Compound; Case; Functional; Remark; Activation energy relative to the separately adsorbed reactants [eV]
the reaction MoCl5* + Si* → MoCl4* + SiCl* on Mo(321); -; r2SCAN+rVV10//rev-vdW-DF2; "the same calculation in rev-vdW-DF2 missed its lab check; the barrier may be far too high, as the path may not begin at the reactant's lowest pose; only an estimate, as no saddle converged"; 2.35
the reaction dmbd* + O* → CH3C(CH)C(CH2)CH3* + OH* on Ru(10-11); dmbd: 2,3-dimethylbutadiene; RPBE//rev-vdW-DF2; -; 1.28